Simulation summary

ScCo2ZnGe2 [P-3m1] was studied in r²SCAN, where its average volume per atom equals 14 Å³/atom.
iridium gallium oxide (IrGaO4) [I4_1md] was studied in HSE, where its average volume per atom equals 10 Å³/atom.
Within r²SCAN, ordered Hf0.75Ti0.25RhSi [Pm] is found to have an E_form of -1.1 eV per atom.
Within r2SCAN+rVV10, ZnSiO3(001) [Pnma] (thickness t = 9.6 Å) is found to have an electron affinity χ of 3.8 eV.
Within GGA-PBEsol, a neutral Nb vacancy in NbAuAl [P63/mmc] (36-atom cell, from the pure elements) is found to have an E_f of 1.0 eV.
InTeS2(11-20) [R-3m] (thickness t = 7.5 Å) was studied in r²SCAN (remark: doubtful: the k-mesh, or the interpolation on it, may be too coarse), where its density of electronic states g(E) within roughly 0.2 eV on either side of the Fermi level equals 0.277 states/eV per atom.
An isolated sheet of Mo3Ta2S5Se5 [Cm] (1-layer) was studied in rev-vdW-DF2 (remark: doubtful: it includes the strain energy of another functional's geometry), where its E_form equals -0.9 eV per atom.
Within r2SCAN+D3(BJ), a neutral strontium vacancy defect (8-fold site) in strontium arsenide (Sr2As) [I4/mmm] (30-atom supercell) is found to have a total spin magnetic moment of the cell of 2 μB and a maximum site-projected spin moment of 0.082 μB.